Simulation summary

an intermediate of the gas-phase ligand exchange Ni(CH2CHCH2)Cp + AlH3 → NiH(CH2CHCH2) + AlH2Cp, singlet, with both the old and the new bonds; PBE0-D3(BJ)//ωB97X-D3(BJ) (remark: not checked against measurements); enthalpy at 298 K relative to the separated reactants: -92.2 kJ/mol
product complex of the gas-phase silylation Ru(Me-amd)2(CO)2 + SiH4 → Ru(Me-amd)(SiH3)(CO)2 + HMe-amd, singlet; HMe-amd: N,N'-dimethylacetamidine, Me-amd: N,N'-dimethylacetamidinate; PBE0-D3(BJ)//ωB97X-D3(BJ) (remark: not checked against measurements); enthalpy at 298 K relative to the separated reactants: -100.9 kJ/mol